Computed values

Q: What does r2SCAN meta-GGA give for orthorhombic CdMg₆Pt₈Zn (#65)?
A: The average volume per atom is 15.5 Å³ per atom.

Q: What does r2SCAN meta-GGA give for a neutral Al vacancy (next to 6 Al, 7 Cu and 1 Zr) in ZrCu7Al5 (C2) (26-atom cell)?
A: The density of electronic states g(E) within roughly 0.4 eV on either side of the Fermi level is 0.355 states/eV per atom.

Q: What does PBEsol+D3(BJ) give for arsenic on the selenium site (site 3 of 7) in trigonal Ga₆In₂SSe₇ (#156) (1 out of 21) (remark: doubtful: it includes the strain energy of another functional's geometry)?
A: The ΔE_sub is 1.42 eV.

Task: estimate the SevenNet-0 (machine-learned potential) result for a neutral yttrium-on-vanadium antisite in hexagonal N₂VY (#194) (relative to the pure elements, supercell of 32 atoms).
Answer: energy of formation 0.02 eV